DFT results

HSE06 predicts that FrKNaBi in P-3m1 (on the lattice of FrKNaSb) has a mean NN distance of 3.543 Å and a mean distance between the bismuth site and the 10 closest atoms of 3.665 Å.
r2SCAN predicts that trigonal Sn2Ge13Si in P3m1 (+5.4% shear strain between [0001] and [11-20]) has a mean NN distance of 2.466 Å, a shortest Si–X distance (X in the first shell) of 2.428 Å and a maximum first-shell bond length around silicon of 2.488 Å.
HSE06 gives tetragonal ScAl2Ga2N5 in I-4m2 (+1% biaxial strain in the (001) plane, other dimensions held) a mean NN distance of 1.950 Å, a shortest Sc–X distance (X in the first shell) of 2.080 Å and a maximum first-shell bond length around scandium of 2.080 Å.
PBEsol gives Co2Pt5Ni3 in C2/m (+1.6% biaxial strain in the (001) plane, other dimensions held) a mean NN distance of 2.611 Å, a shortest Pt–X distance (X in the first shell) of 2.608 Å and a maximum first-shell bond length around platinum of 2.703 Å.
HSE06+D3 gives tetragonal lanthanum oxybromide in P4/nmm (on the lattice of YOBr) a mean NN distance of 2.602 Å and a mean distance between the lanthanum site and the 4 closest atoms of 2.314 Å.
PBEsol predicts that tetragonal FeTi2Si2 in P4/mbm (on the lattice of FeTi2Ge2) has a mean NN distance of 2.449 Å and a mean distance between the silicon site and the 9 closest atoms of 2.557 Å.
r2SCAN predicts that tetragonal RuCuAl3 in I4mm (+2.25% shear strain between [110] and [001]) has a mean NN distance of 2.536 Å, a shortest Ru–X distance (X in the first shell) of 2.525 Å and a maximum first-shell bond length around ruthenium of 3.123 Å.
r2SCAN predicts that MgPd3Cu2 in P-3m1 (+4.5% biaxial strain in the (10-10) plane, other dimensions held) has a mean NN distance of 2.624 Å, a shortest Cu–X distance (X in the first shell) of 2.614 Å and a maximum first-shell bond length around copper of 2.814 Å.
r2SCAN gives orthorhombic manganese tetraboride in Pnnm (+2.25% uniaxial strain along [100], other dimensions held) a mean NN distance of 1.774 Å, a shortest B–X distance (X in the first shell) of 1.713 Å and a maximum first-shell bond length around boron of 2.162 Å.
HSE06 gives C40 CrSi2 in P6222 (+1.5% biaxial strain in the (0001) plane, other dimensions held) a mean NN distance of 2.449 Å, a shortest Cr–X distance (X in the first shell) of 2.451 Å and a maximum first-shell bond length around chromium of 2.552 Å.
HSE06 gives orthorhombic K4Li2AlGaP4 in I222 (+1.5% biaxial strain in the (001) plane, other dimensions held) a mean NN distance of 2.759 Å, a shortest Ga–X distance (X in the first shell) of 2.449 Å and a maximum first-shell bond length around gallium of 2.449 Å.
r2SCAN predicts that trigonal Sn3Sb2Se6 in P-31m (+1.5% shear strain between [11-20] and [0001]) has a mean NN distance of 2.919 Å, a shortest Sb–X distance (X in the first shell) of 2.887 Å and a maximum first-shell bond length around antimony of 2.908 Å.